Ca2HgSb(111) slab (Amm2, orthorhombic); r2SCAN+rVV10; surface energy per unit area: 0.71 J m-2
Sm3Mg2Al (P4/mmm); DFT (r2SCAN); shear modulus μ: 28 GPa; Young's modulus (Y): 69 GPa
CaW3O9(110) slab (Cmcm, orthorhombic); DFT (r2SCAN); surface energy per unit area: 0.87 J m-2
BaSrSiSe4(010) slab (P2_1/m, monoclinic); r2SCAN+rVV10; surface energy per unit area: 0.43 J m-2
Fe2Co(102) slab (I4/mmm, tetragonal); DFT (r2SCAN); surface energy per unit area: 2.82 J m-2
Cu3Au-type Mn3Ge(110) slab; DFT (r2SCAN); WF: 4.01 eV
K3AlO3 (C2/m, monoclinic); hybrid DFT (HSE06); theoretical energy band gap: 4.60 eV
Sc6TeO12 (R-3, rhombohedral); DFT (r2SCAN); shear modulus μ: 85 GPa; Young's modulus (Y): 220 GPa
RbHgSb (P6_3/mmc, hexagonal); MS2; average volume per atom: 36.9 Å³ per atom
Zr2NiAl3 (R-3m, rhombohedral); DFT-PBEsol; bulk modulus: 132 GPa
HfMnGe (P-62m, hexagonal); DFT (r2SCAN); net magnetic moment μ: 0.94 Bohr magnetons per atom
hafnium tritelluride (P2_1/m, monoclinic); rev-vdW-DF2; E_form: -0.62 eV per atom
CuAlSnSe4 (I-4, tetragonal); r2SCAN+rVV10; average volume per atom: 24.6 Å³ per atom
Co5Al4Ge (P4/mmm); DFT (r2SCAN) (remark: the magnetic order is undecided); maximum local moment m_max: 0.82 μB; μ0M: 0.00 T; modulus of the electron spin polarization P(EF): 0.00 %
ThIrBi (F-43m); DFT (r2SCAN); shear modulus μ: 47 GPa; Young's modulus (Y): 125 GPa
Zn3MnSe4 (P-43m, cubic); hybrid DFT (HSE06); theoretical energy band gap: 2.47 eV
MgV2O5 (Cmcm, orthorhombic), u: 8.9, double counting: following, bands: pbesol, kelvin: 600; PBEsol+DMFT at 600 K with U = 8.9 eV; proportion of states on the magnetic ions at the poorer edge of the DMFT band gap, defined as 0 if the gap is absent or set by a broad band: 81 %
CaPtGe2 (Immm), (101) surface; DFT (r2SCAN); surface energy per unit area: 0.98 J m-2
MnFeAl (P4/nmm, tetragonal); r2SCAN+DMFT at 600 K with a fixed double counting, paramagnetic; energy gap from paramagnetic DMFT: 0.0 eV; largest single-axis instantaneous local moment from dynamical mean-field theory: 2.61 μB; largest long-lived local moment of the paramagnet along a single axis from dynamical mean-field theory: 1.64 μB
Sr2Zn3Si (Cm); DFT (r2SCAN); net magnetic moment μ: 0.00 Bohr magnetons per atom
FePt5(131) slab (Cmmm, orthorhombic); r2SCAN+rVV10; surface energy per unit area: 2.15 J m-2
B1 titanium carbide; revTPSS; E_form: -0.97 eV per atom [lab value: formation enthalpy = -184.1 kJ/mol (NaCl type, 298 K)]
copper(II) chromate (Cmcm, orthorhombic); r2SCAN+U+rVV10; theoretical smallest valence-to-conduction band separation at the same k-point: 1.78 eV
FeCuZn (P4/nmm, tetragonal), double counting: fixed, bands: pbesol, kelvin: 600; PBEsol+DMFT at 600 K with a fixed double counting, paramagnetic; energy gap from paramagnetic DMFT: 0.0 eV; DMFT mass enhancement: 3.53; DMFT-calculated electronic heat capacity coefficient per f.u.: 36.6 mJ/(mol K²); long-time μ_loc (DMFT): 1.53 μB; largest single-axis instantaneous local moment from dynamical mean-field theory: 2.21 μB